The (10-12) surface of MgAs2O6 [P-31m] was studied in r²SCAN, where its specific surface energy equals 0.92 J/m2.

Within Boltzmann equation in r²SCAN+rVV10, with Hg's mass set to 69.7, HgGa4As4S [I-4, No. 82] (temperature: 300, grain: 20, mass of: Hg, mass: 69.7) is found to have a Tr(κ_ph)/3 at T = 300 K from the phonon Boltzmann equation at the r2SCAN level, with one atomic species assigned a different mass of 5.81 W/m·K, a phonon thermal conductivity κ_ph in the highest-κ direction at 300 K, from the Boltzmann equation with r2SCAN and a modified mass for one element of 5.93 W/m·K, a minimum over directions of the lattice thermal conductivity κ_l at 300 K from r2SCAN Boltzmann transport with mass substitution on one element of 5.75 W/m·K, a ratio of maximum to minimum directional lattice thermal conductivity at 300 K from the Boltzmann transport equation with r2SCAN and an altered atomic mass for one element of 1.03, a direction-averaged κ_L at 300 K without isotope scattering (r2SCAN phonon BTE, modified atomic mass for one element) of 5.83 W/m·K and an average frequency-normalised phonon broadening at 300 K from Boltzmann transport in r2SCAN with a modified mass for one element of 1.54 %.

Within r²SCAN with independent particles and G0W0's gap, at long wavelengths, calcium ferrite-type SrIn2O4 (gap: G0W0, wavelength: 589, thickness: 500) is found to have a n(0) (IPA) of 1.942 and an IPA birefringence Δn(0) in the static limit of 0.031.

BaAg2Au3 [Cmcm] was studied in r²SCAN, where its ΔH_f equals -0.41 eV atom⁻¹.

Within r²SCAN, Sc5Te3 [P63/mcm] is found to have a G-modulus of 31 GPa and a Young modulus of 81 GPa.

Within HSE06, NaCaSiO3(OH) [P21, No. 4] is found to have a theoretical band-gap energy of 6.29 eV.

Within r²SCAN, BaTe3 [P-421m] is found to have a ρ of 5.96 g/cm³, an energy relative to competing phases of 6 meV per atom and a cohesive energy (E_coh) of 3.28 eV atom⁻¹.

Within r²SCAN, rock salt YS is found to have a r2SCAN logarithmically averaged phonon energy ħω_log of 14.6 meV, a London magnetic penetration depth of the defect-free crystal from r2SCAN of 37 nm, a r2SCAN superconducting coherence length in the clean limit of 164 nm, a relative spread of the superconducting gap Δ_k across the Fermi surface in r2SCAN of 62 % and a λ_ep⟨(ħω)²⟩ with the r²SCAN functional of 235 meV².

Within r²SCAN, Ti2Cu [I4/mmm, No. 139] is found to have an electrical resistivity of a square nanowire 8 nm wide at 300 K (r2SCAN) of 44.5 μΩ-cm.

Within r²SCAN, Fe2As [P4/nmm, No. 129] is found to have a ΔH_f of -0.03 eV atom⁻¹.

Cu2ZnSiTeSe3 [Cm] was studied in r²SCAN+rVV10 with independent particles and HSE06's gap, where its spread of the absorption onset energy E_onset between polarisations equals 0.31 eV, its IPA optical dielectric constant equals 8.20, its theoretical maximum solar cell efficiency for a film 500 nm thick equals 28.5 % and its α(589 nm) equals 5.38 per μm.

Within r²SCAN, ZrFe3Ge2(100) surface [P21/m, No. 11] is found to have a specific surface energy of 1.42 J/m2.

RuPSe [P21/c, No. 14] was studied in r²SCAN, where its ρ equals 7.12 g/cm³, its energy relative to competing phases equals 157 meV per atom and its cohesive energy (E_coh) equals 4.61 eV atom⁻¹. In the lab, it shows a density of 7.14 g/cm³ (arsenopyrite type, 298 K, X-ray density).

Within r²SCAN+rVV10, BiSc4Te3 [P63/mmc] (no spin) is found to have a ρ of 6.22 g/cm³, a cohesive energy (E_coh) of 4.61 eV atom⁻¹ and a density of states at the Fermi level of 0.537 per eV per atom.

stannite-type Cu2ZnSiTe4 was studied in DD-r²SCANH with spin-orbit coupling, where its offset of the lowest direct gap above the band gap computed with DD-r²SCANH equals 0.09 eV.

BaCrTeO6 [C2] was studied in r²SCAN, where its piezoelectric charge coefficient d_33 along the direction of its maximum equals 14.6 pC/N, its maximum longitudinal piezoelectric stress coefficient equals 0.57 C m⁻², its largest transverse piezoelectric stress coefficient e31,f of a film clamped in plane equals 0.89 C m⁻², its hydrostatic charge constant (d_h) equals 2.0 pC/N, its minimum principal converse piezoelectric coefficient d with the field along the polar axis equals -2.9 pC/N and its maximum shear piezoelectric coefficient equals 36.1 pC/N.